Simulation summary

Rb<sub>3</sub>PuCl<sub>6</sub> (No. 14)
functional: r2SCAN+U
μ_Pu: 4.72 Bohr magnetons

Sr<sub>2</sub>CdUS<sub>5</sub> (No. 36)
functional: r2SCAN+rVV10
μ_U: 1.89 Bohr magnetons

FeNi<sub>4</sub> (No. 71)
functional: r²SCAN
μ_Fe: 3.03 Bohr magnetons

YScFe10 (Pmmm)
functional: r²SCAN
μ_Y: -0.37 Bohr magnetons
μ_Sc: -0.53 Bohr magnetons